DFT results

Experiment gives S (Fddd) a bulk modulus of 7.61 GPa (298 K). We ran PBE+D3(BJ) on S (Pm3̄m, no. 221) and found that its bulk modulus is 93 GPa.
We ran r²SCAN on TiSiO₄ (Cmmm, no. 65) and found that its bulk modulus is 269 GPa.
When In₂ScGaO₆ (P6̄m2, no. 187) is calculated with MACE-MPA-0 (machine-learned potential), the bulk modulus is 152 GPa.
We ran PBEsol on Ga₂AlAs₃ (I4̄m2, no. 119) and found that its bulk modulus is 70 GPa.
We ran PBE on Ga₃NAs₂ (P3m1, no. 156) and found that its bulk modulus is 73 GPa.
We ran EAM (force field) on Fe2CoPtNi8 (Amm2) and found that its bulk modulus is 179 GPa.
When CoAl2 (I4/mmm) is calculated with PBE, the bulk modulus is 142 GPa.
When SnCd₂Se₃ (I4/mmm, no. 139) is calculated with PET-OMAD-S (machine-learned potential), the bulk modulus is 64 GPa.